Calculated properties

Formula	Method	Remark	Log10 of the desorption rate constant in s⁻¹ (200 °C)	Log10 of the desorption rate constant in s⁻¹ (300 °C)	Log10 of the desorption rate constant in s⁻¹ (400 °C)
adsorbed SiF₂ on Ir(100)	detailed balance with unit sticking on r2SCAN+rVV10//rev-vdW-DF2	the same calculation in rev-vdW-DF2 missed its lab check on binding energies	-24.7	-17.5	-12.5
AlCpCl2 adsorbed on Al-terminated NiAl(100)	detailed balance with unit sticking on optB88-vdW//rev-vdW-DF2	the same calculation in rev-vdW-DF2 missed its lab check on binding energies; an adsorbate's ring lies on the surface, and has nearly left its metal; some starts fell apart, so it may be short-lived	-17.2	-10.8	-6.4
PH₃ on the mixed aluminum/ruthenium-terminated RuAl (110) surface	detailed balance with unit sticking on optB88-vdW//rev-vdW-DF2	the same calculation in rev-vdW-DF2 missed its lab check on binding energies; some starts fell apart, so it may be short-lived	-1.5	1.4	3.4